{"compound": "amorphous SiO2 film surface with an areal OH density of 4.1/nm²", "system": "reaction [C2H3O2]* + Ru(C6H6)(chd) → [C2H3O2]Ru(C6H6)* + chd (Ru(C6H6)(chd) = (benzene)(1,3-cyclohexadiene)ruthenium) at a full inhibitor layer of acetic acid (bound by AcOH + OH* → C2H3O2* + H2O; 3.4 per nm²), simulation cell cross-section 1.45 nm²", "method": "rev-vdW-DF2//r²SCAN+rVV10", "remark": "not checked against measurements; one patch of a glass that a learned potential made; the slab has a lower form", "ΔE_rxn (separated reactants → separated products) [eV]": 2.52}
{"compound": "the reaction NH3* → NH2* + H* on Mo(110) precovered with 1.7 C6H6 per nm²", "system": "1.75 nm² cell", "method": "r²SCAN+rVV10//rev-vdW-DF2", "remark": "not checked against measurements", "ΔE_r (each adsorbed species calculated separately) [eV]": -1.13}
{"compound": "clean Ru(0001)", "system": "reaction Ru(PhEt)(Et-chd) → Ru(PhEt)* + Et-chd* (Ru(PhEt)(Et-chd) = (1-ethyl-1,4-cyclohexadiene)(ethylbenzene)ruthenium) at a full inhibitor layer of (dimethylamino)trimethylsilane (bound by SiMe3(NMe2) → SiC5H14N* + ½ H2; 1.9 per nm²), simulation cell cross-section 1.57 nm²", "method": "r²SCAN+rVV10", "remark": "not checked against measurements; a spectator ligand has slipped on or left its metal; the inhibitors move aside, over an unknown barrier", "E(adsorbed products) − E(separated reactants) [eV]": -0.53}
{"compound": "clean Si(001)-2×1 with +3.0% in-plane biaxial strain", "system": "reaction 2 Sb (top layer) → Sb2(g) + a dimer vacancy (desorption of a group V dimer) at the two atoms of one dimer (bare Sb and bare Sb), periodic surface cell, 2.51 nm²", "method": "rev-vdW-DF2//r²SCAN+rVV10", "remark": "not checked against measurements", "reaction energy with products at infinite separation [eV]": 5.39}
{"compound": "clean W(110)", "system": "reaction toluidine → C7H8N* + H* (by N-H scission; toluidine = p-toluidine), simulation cell cross-section 1.13 nm²", "method": "RPBE//r²SCAN+rVV10", "remark": "not checked against measurements", "ΔE_rxn (separated reactants → adsorbed products, surface annealed) [eV]": -1.48}
{"compound": "CH3C(CH)O* + O* → CH3C(C)O* + OH* on Rh(111)", "method": "r²SCAN+rVV10//rev-vdW-DF2", "remark": "not checked against measurements; the slab's lower magnetic state isn't used", "ΔE_r (each adsorbed species calculated separately) [eV]": 0.20}
{"compound": "the reaction AlHCl2* → AlCl2* + H* on Ir(111)", "method": "optB88-vdW//rev-vdW-DF2", "remark": "this method puts whole depositions too far uphill; a bond is so stretched that an adsorbate may be little more than its pieces", "ΔE_r (each adsorbed species calculated separately) [eV]": 0.08}
{"compound": "dissociation of CH3C(CH2)CH3* into CH3C(CH2)CH2* and H* on N-terminated ε-TaN(10-11)", "method": "r²SCAN+rVV10//rev-vdW-DF2", "remark": "not checked against measurements", "ΔE_r (each adsorbed species calculated separately) [eV]": -0.64}
{"compound": "dimerized Si(100)-(2×1) surface saturated with one H atom per dimer atom", "system": "reaction Ru(chd)(CO)3 → Ru(chd)(CO)2* + CO (Ru(chd)(CO)3 = tricarbonyl(1,3-cyclohexadiene)ruthenium), simulation cell cross-section 1.18 nm²", "method": "r²SCAN+rVV10", "remark": "not checked against measurements", "E(adsorbed products) − E(separated reactants) [eV]": 0.35, "ΔE_rxn (separated reactants → separated products) [eV]": 0.49, "desorption energy E_des of the gas-phase product [eV]": 0.14}
{"compound": "amorphous Si3N4 with surface densities of 4.3 NH2 and 4.3 NH per nm²", "system": "reaction N-H* + BuCHCH2 → N-(BuCHCH2·H)* (BuCHCH2 = 1-hexene), simulation cell cross-section 1.16 nm²", "method": "HSE06-D3(BJ)//r²SCAN+rVV10", "remark": "not checked against measurements; its edge-sharing tetrahedra may be unusually reactive; one patch of a glass that a learned potential made; the slab has a lower form", "E(adsorbed products) − E(separated reactants) [eV]": -1.18}